We ran DFT-r2SCAN on ScAgGa in Imm2 and found that its interband ε2 (0.5 eV) is 16, its interband ε2 (0.75 eV) is 34, its interband ε2 (1 eV) is 34, its interband ε2 (1.25 eV) is 38, its interband ε2 (1.5 eV) is 28 and its interband ε2 (2 eV) is 15.